Calculated properties

* Ca2SbBr (R-3m, #166): r2SCAN enthalpy of formation -1.6 eV atom⁻¹
* HfTiSi (P4/nmm): N12 enthalpy of formation -0.9 eV atom⁻¹